Computed values

According to r2SCAN+rVV10, Ge_Mo in rhombohedral MoS2 (1 of 16 replaced) (remark: doubtful: the moment doesn't fit the electron count, so bands are partly filled on this k-mesh) has a total magnetic moment per cell of 1.763 Bohr magnetons and a largest on-site spin moment of 0.202 Bohr magnetons.

According to rev-vdW-DF2, Sc_Sr in orthorhombic SrO2 [#63] (1 of 16 replaced) has a total magnetic moment per cell of 1 Bohr magnetons and a largest on-site spin moment of 0.508 Bohr magnetons.

At the r2SCAN+rVV10 level, Sc_Mg in monoclinic WMgO4 (1 of 4 replaced) shows a total magnetic moment per cell of 1 Bohr magnetons and a largest on-site spin moment of 0.268 Bohr magnetons.

At the LDA level, Hf substituting for Sc in ScSi2TaO8 [I-4] (1 in 4) shows a total magnetic moment per cell of 1 Bohr magnetons and a largest on-site spin moment of 0.102 Bohr magnetons.

According to PBEsol, a neutral Sc interstitial in Sc7NiCl12 [R-3] (40-atom cell) (remark: doubtful) has a total magnetic moment per cell of 0.000 Bohr magnetons and a largest on-site spin moment of 0.000 Bohr magnetons.

According to rVV10, V_S^0 (site 4 of 7) in trigonal Mo2Ti2S7Te [#156] (36-atom supercell) (remark: doubtful) has a total magnetic moment per cell of 2.024 Bohr magnetons.

According to HLE16, In substituting for Zn in Ag2ZnSiS4 [Pc] (1 in 4) has a total magnetic moment per cell of 0.997 Bohr magnetons and a largest on-site spin moment of 0.342 Bohr magnetons.

At the r2SCAN level, V_Mg^0 (site 2 of 2) in tetragonal Zn2Cd3Mg3Se8 [#81] (32-atom supercell) (remark: doubtful: the moment doesn't fit the electron count, so bands are partly filled on this k-mesh) shows a total magnetic moment per cell of 1.884 Bohr magnetons and a largest on-site spin moment of 0.281 Bohr magnetons.

According to PBEsol, Bi substituting for Se (3-fold site) in a sheet of SbSe2 (1 in 48) has a total magnetic moment per cell of 1 Bohr magnetons and a largest on-site spin moment of 0.189 Bohr magnetons.

According to PBEsol, Al_Ni in tetragonal NiTeO [#129] (1 of 8 replaced) (remark: doubtful) has a total magnetic moment per cell of 5.472 Bohr magnetons.

According to r2SCAN, Cl_S (site 6 of 6) in trigonal Sn2Pb3MgS6 [#156] (1 of 18 replaced) (remark: doubtful: the moment doesn't fit the electron count, so bands are partly filled on this k-mesh) has a total magnetic moment per cell of 0.625 Bohr magnetons and a largest on-site spin moment of 0.029 Bohr magnetons.

At the PBEsol level, V_Sr^0 (3-fold site) in hexagonal Zn2Sr2Sb2O [#194] (42-atom supercell) (remark: doubtful: the moment doesn't fit the electron count, so bands are partly filled on this k-mesh) shows a total magnetic moment per cell of 0.824 Bohr magnetons and a largest on-site spin moment of 0.039 Bohr magnetons.

According to DD-r2SCANH, Pb_In (site 3 of 3) in tetragonal GaIn3P2As2 [#115] (1 of 12 replaced) (remark: doubtful) has a total magnetic moment per cell of 0.000 Bohr magnetons and a largest on-site spin moment of 0.000 Bohr magnetons.

According to PBEsol, Cu_i^0 in hexagonal CrY3BeS7 [#173] (24-atom supercell) (remark: not the ground state; doubtful: the moment doesn't fit the electron count, so bands are partly filled on this k-mesh) has a total magnetic moment per cell of 5.445 Bohr magnetons and a largest on-site spin moment of 2.414 Bohr magnetons.

According to PBEsol, Ca substituting for Na in NaLiBa2H6 [P4/mmm] (1 in 4) (remark: doubtful) has a total magnetic moment per cell of 0.184 Bohr magnetons and a largest on-site spin moment of 0.011 Bohr magnetons.

According to OFR2, As_Se in tetragonal In2MgSe4 [#111] (1 of 16 replaced) has a total magnetic moment per cell of 1 Bohr magnetons and a largest on-site spin moment of 0.352 Bohr magnetons.

At the PBEsol+U level, P substituting for S (site 1 of 4) in Zn7S4Se3 [R3m] (25% P) (remark: doubtful) shows a total magnetic moment per cell of 0.060 Bohr magnetons and a largest on-site spin moment of 0.024 Bohr magnetons.

At the WC level, Tl_Sn in a sheet of SnPS3 (25% Tl doping) shows a total magnetic moment per cell of 0.988 Bohr magnetons and a largest on-site spin moment of 0.144 Bohr magnetons.

According to PBEsol, a neutral H vacancy in Y2SSeH2 [P-3m1] (54-atom cell) has a total magnetic moment per cell of 1 Bohr magnetons and a largest on-site spin moment of 0.067 Bohr magnetons.

According to r2SCAN, Rh_Zn in zinc-blende ZnSe (1 of 16 replaced) has a total magnetic moment per cell of 3 Bohr magnetons and a largest on-site spin moment of 1.738 Bohr magnetons.

According to PBEsol, V_Cd^0 in rhombohedral Zn2CdMgO4 [#160] (32-atom supercell) (remark: doubtful: the moment doesn't fit the electron count, so bands are partly filled on this k-mesh) has a total magnetic moment per cell of 1.748 Bohr magnetons and a largest on-site spin moment of 0.341 Bohr magnetons.

According to v2-sregTM, S_Cl in orthorhombic UPO4Cl [#63] (1 of 4 replaced) has a total magnetic moment per cell of 7 Bohr magnetons and a largest on-site spin moment of 1.902 Bohr magnetons.

At the HSE06 level, Mn_Os in α-OsP4 (1 of 6 replaced) shows a total magnetic moment per cell of 1 Bohr magnetons and a largest on-site spin moment of 1.155 Bohr magnetons.

According to rVV10, Bi_Se (site 2 of 3) in trigonal Mo2WS3Se3 [#156] (1 of 12 replaced) (remark: doubtful: the moment doesn't fit the electron count, so bands are partly filled on this k-mesh) has a total magnetic moment per cell of 0.746 Bohr magnetons and a largest on-site spin moment of 0.098 Bohr magnetons.